Calculated properties

When an In atom (neighbours O at 2.05, 2.09, 2.11 and 2.11 Å; nearest metal Ga at 3.18 Å; 4.82 Å from the defect) at an O vacancy holding one H (charge 0; as H on metal; the missing O was bonded to 1 In and 2 Ga; nearest metals Ga at 1.8 Å, In at 2.2 Å, Ga at 2.3 Å, Ga at 3.3 Å and Ga at 3.7 Å) in a-In-Ga-O (cation ratio In:Ga = 1:2) is calculated with LAK on r²SCAN geometries (remark: not checked against measurements; a learned potential made the glass; the isotropic part lacks core polarization; this form is never the stable one in HSE06), the isotropic hyperfine parameter a for In-115 is 33.0 MHz, the principal value of A(¹¹⁵In) with the smallest magnitude is 19.0 MHz, the ¹¹⁵In A-tensor principal value (middle by absolute value) is 22.0 MHz and the ¹¹⁵In HFCC (largest-magnitude principal component) is 59.0 MHz.
We ran LAK on r²SCAN geometries on an In atom (neighbours O at 2.11, 2.12 and 2.20 Å; nearest metal Zn at 2.98 Å; 2.15 Å from the defect) with the most spin in its sphere at an O vacancy holding one H (charge 0; as H on metal; the missing O was bonded to 1 In and 2 Zn; nearest metals Zn at 1.6 Å, Zn at 2.0 Å, In at 2.1 Å, Zn at 3.8 Å and In at 4.0 Å) in amorphous InGaZnO4 of low density (5.24 g/cm³) (remark: not checked against measurements; a learned potential made the glass; it may ionize in a larger cell; the isotropic part lacks core polarization; this form is never the stable one in HSE06) and found that its isotropic hyperfine parameter a for In-115 is 6850 MHz, its principal value of A(¹¹⁵In) with the smallest magnitude is 6777 MHz, its ¹¹⁵In A-tensor principal value (middle by absolute value) is 6778 MHz and its ¹¹⁵In HFCC (largest-magnitude principal component) is 6993 MHz.
We ran HSE06 on r²SCAN geometries on an In atom (neighbours O at 2.13, 2.14, 2.15 and 2.20 Å; nearest metal Zn at 2.98 Å; 2.73 Å from the defect) with the most spin in its sphere at an O vacancy holding one H (charge 0; as H on metal; the missing O was bonded to 1 In and 3 Zn; nearest metals Zn at 1.9 Å, Zn at 2.2 Å, Zn at 2.2 Å, In at 2.7 Å and Zn at 3.1 Å) in a-In-Zn-O (cation ratio In:Zn = 1:5) (remark: not checked against measurements; a learned potential made the glass; it may ionize in a larger cell; this method's Ga and In couplings were 30 to 70% too small in two measured radicals; the isotropic part lacks core polarization; this form is never the stable one in HSE06) and found that its isotropic hyperfine parameter a for In-115 is 2645 MHz, its principal value of A(¹¹⁵In) with the smallest magnitude is 2573 MHz, its ¹¹⁵In A-tensor principal value (middle by absolute value) is 2574 MHz and its ¹¹⁵In HFCC (largest-magnitude principal component) is 2788 MHz.
When an In atom (neighbours O at 2.08, 2.21, 2.25, 2.26 and 2.53 Å; nearest metal Zn at 2.81 Å; 1.16 Å from the defect) with the most spin in its sphere at an O vacancy with one H 2.8 Å away (charge 0; as H on metal; the missing O was bonded to 2 In, 1 Ga and 1 Zn; the metals nearest to the vacant site are In at 1.2 Å, Zn at 1.9 Å, Ga at 2.5 Å, In at 3.2 Å and Zn at 3.4 Å) in amorphous In-Ga-Zn-O (In:Ga:Zn = 1:3:6) is calculated with LAK on r²SCAN geometries (remark: not checked against measurements; a learned potential made the glass; it may ionize in a larger cell; the isotropic part lacks core polarization; this form is never the stable one in HSE06), the isotropic hyperfine parameter a for In-115 is 4256 MHz, the principal value of A(¹¹⁵In) with the smallest magnitude is 4181 MHz, the ¹¹⁵In A-tensor principal value (middle by absolute value) is 4183 MHz and the ¹¹⁵In HFCC (largest-magnitude principal component) is 4404 MHz.
We ran LAK on r²SCAN geometries on an In atom (neighbours O at 2.13, 2.13, 2.14, 2.28 and 2.31 Å; nearest metal Zn at 2.97 Å; 2.2 Å from the defect) at an O vacancy with one H 2.0 Å away (charge 0; as H on metal; the missing O was bonded to 2 In and 2 Zn; the metals nearest to the vacant site are Zn at 1.9 Å, In at 2.0 Å, In at 2.2 Å, Zn at 3.0 Å and Zn at 3.3 Å) in amorphous In-Zn oxide (In:Zn = 1:2) (remark: not checked against measurements; a learned potential made the glass; it may ionize in a larger cell; the isotropic part lacks core polarization; this form is never the stable one in HSE06) and found that its isotropic hyperfine parameter a for In-115 is 521 MHz, its principal value of A(¹¹⁵In) with the smallest magnitude is 492 MHz, its ¹¹⁵In A-tensor principal value (middle by absolute value) is 492 MHz and its ¹¹⁵In HFCC (largest-magnitude principal component) is 579 MHz.
We ran r2SCAN on an In atom (neighbours O at 2.11, 2.11, 2.12, 2.21 and 2.24 Å; nearest metal Ga at 2.97 Å; 4.84 Å from the defect) at an O vacancy with one H 3.3 Å away (charge 0; as H on metal; the missing O was bonded to 1 In, 1 Ga and 1 Zn; the metals nearest to the vacant site are In at 1.7 Å, Zn at 2.1 Å, In at 2.2 Å, Ga at 3.4 Å and In at 3.5 Å) in amorphous In-Ga-Zn oxide (In:Ga:Zn = 2:1:2) (remark: not checked against measurements; a learned potential made the glass; this method's Ga and In couplings were 30 to 70% too small in two measured radicals; the isotropic part lacks core polarization; this form is never the stable one in HSE06) and found that its isotropic hyperfine parameter a for In-115 is 52.6 MHz, its principal value of A(¹¹⁵In) with the smallest magnitude is 50.5 MHz, its ¹¹⁵In A-tensor principal value (middle by absolute value) is 50.9 MHz and its ¹¹⁵In HFCC (largest-magnitude principal component) is 56.6 MHz.
We ran LAK on r²SCAN geometries on an In atom (neighbours O at 2.11, 2.12, 2.14 and 2.18 Å; H at 1.98 Å; nearest metal Ga at 3.18 Å; 1.98 Å from the defect) at an O vacancy holding one H (charge 0; as H on metal; the missing O was bonded to 1 In, 1 Ga and 1 Zn; nearest metals Zn at 1.7 Å, Ga at 2.0 Å, In at 2.6 Å, Ga at 3.1 Å and Ga at 3.3 Å) in amorphous In-Ga-Zn-O (In:Ga:Zn = 1:2:1) (remark: not checked against measurements; a learned potential made the glass; it may ionize in a larger cell; the isotropic part lacks core polarization; this form is never the stable one in HSE06) and found that its isotropic hyperfine parameter a for In-115 is 1016 MHz, its principal value of A(¹¹⁵In) with the smallest magnitude is 990 MHz, its ¹¹⁵In A-tensor principal value (middle by absolute value) is 992 MHz and its ¹¹⁵In HFCC (largest-magnitude principal component) is 1065 MHz.
When an In atom (neighbours O at 2.08, 2.09, 2.15, 2.23, 2.38 and 2.40 Å; nearest metal Ga at 2.96 Å; 6.86 Å from the defect) at an O vacancy holding one H (charge 0; as H on metal; the missing O was bonded to 3 Ga; nearest metals Ga at 2.1 Å, Ga at 2.3 Å, Ga at 2.5 Å, Ga at 3.2 Å and In at 3.4 Å) in a-In-Ga-O (cation ratio In:Ga = 1:5) is calculated with HSE06 on r²SCAN geometries (remark: not checked against measurements; a learned potential made the glass; this method's Ga and In couplings were 30 to 70% too small in two measured radicals; the isotropic part lacks core polarization; this form is never the stable one in HSE06), the isotropic hyperfine parameter a for In-115 is 43.4 MHz, the principal value of A(¹¹⁵In) with the smallest magnitude is 42.8 MHz, the ¹¹⁵In A-tensor principal value (middle by absolute value) is 42.9 MHz and the ¹¹⁵In HFCC (largest-magnitude principal component) is 44.6 MHz.